DFT results

[r²SCAN molecular dynamics] (110) face of tungsten, initially clean, with 14.2 O per nm² added, one impact of a neutral 15 eV Ar atom, incident along the normal, on a line that passes 1.43 Å from O 1.2 Å above the top and 1.75 Å from O 1.2 Å above the top, slab at 0 K, depths below the host's highest atom, negative above it (remark: one trajectory, not a mean): kinetic energy carried by the projectile 64.6 fs into the trajectory = 4.67 eV, kinetic energy carried by the projectile 77.4 fs into the trajectory = 5.97 eV, kinetic energy carried by the projectile 89.4 fs into the trajectory = 6.20 eV, kinetic energy carried by the projectile 101.3 fs into the trajectory = 6.23 eV, kinetic energy carried by the projectile 113.1 fs into the trajectory = 6.22 eV
[r²SCAN molecular dynamics] bare Si(100), with buckled dimers (p(2×2)), one impact of a neutral 50 eV Ar atom, incident along the normal, on a line that passes 1.31 Å from Si 0.7 Å below the top and 0.90 Å from Si 1.4 Å below the top, slab at 0 K, depths below the host's highest atom, negative above it (remark: one trajectory, not a mean): kinetic energy carried by the projectile 24.4 fs into the trajectory = 16.05 eV, kinetic energy carried by the projectile 33.5 fs into the trajectory = 4.10 eV, kinetic energy carried by the projectile 91.1 fs into the trajectory = 0.81 eV, kinetic energy carried by the projectile 193.7 fs into the trajectory = 1.22 eV, kinetic energy carried by the projectile 244.7 fs into the trajectory = 1.51 eV, kinetic energy carried by the projectile 307.7 fs into the trajectory = 2.00 eV
[r²SCAN molecular dynamics] rearranged form of amorphous Si3N4 with F and NH, one impact of a neutral 25 eV H atom, incident along the normal, aimed at a point 0.1 Å from the highest Si atom, on a line that passes 0.69 Å from F 0.6 Å above the top and 0.10 Å from Si 0.8 Å below the top, slab at 0 K, depths below the host's highest atom, negative above it (remark: one trajectory, not a mean; a learned potential made the glass): kinetic energy carried by the projectile 0.1 fs into the trajectory = 25.01 eV, kinetic energy carried by the projectile 1 fs into the trajectory = 24.97 eV, kinetic energy carried by the projectile 2 fs into the trajectory = 24.64 eV, kinetic energy carried by the projectile 2.9 fs into the trajectory = 23.17 eV, kinetic energy carried by the projectile 3.9 fs into the trajectory = 19.54 eV, kinetic energy carried by the projectile 4.9 fs into the trajectory = 18.07 eV
[r²SCAN molecular dynamics] monoclinic HfO2(-111) after fluorination to a coverage of 18.3 F/nm², one impact of a neutral 50 eV Ar atom, incident at 75° from the normal, on a line that passes 1.62 Å from F 0.6 Å above the top and 1.93 Å from F 1.8 Å above the top, slab at 0 K, depths below the host's highest atom, negative above it (remark: one trajectory, not a mean): kinetic energy carried by the projectile 0.8 fs into the trajectory = 50.02 eV, kinetic energy carried by the projectile 5 fs into the trajectory = 50.01 eV, kinetic energy carried by the projectile 9.2 fs into the trajectory = 50.01 eV, kinetic energy carried by the projectile 13.4 fs into the trajectory = 50.02 eV, kinetic energy carried by the projectile 17.6 fs into the trajectory = 50.03 eV, kinetic energy carried by the projectile 21.7 fs into the trajectory = 49.93 eV
[r²SCAN molecular dynamics] bare Mo(110), one impact of a neutral 25 eV H atom, incident along the normal, on a line that passes 0.87 Å from Mo at the top and 0.84 Å from Mo 2.1 Å below the top, slab at 0 K, depths below the host's highest atom, negative above it (remark: one trajectory, not a mean; leaves out the loss to the electrons, which may be larger): kinetic energy carried by the projectile 5.6 fs into the trajectory = 25.87 eV, kinetic energy carried by the projectile 6.5 fs into the trajectory = 25.29 eV, kinetic energy carried by the projectile 17.6 fs into the trajectory = 2.34 eV, kinetic energy carried by the projectile 30.5 fs into the trajectory = 15.86 eV, kinetic energy carried by the projectile 43.9 fs into the trajectory = 18.31 eV, kinetic energy carried by the projectile 56 fs into the trajectory = 23.84 eV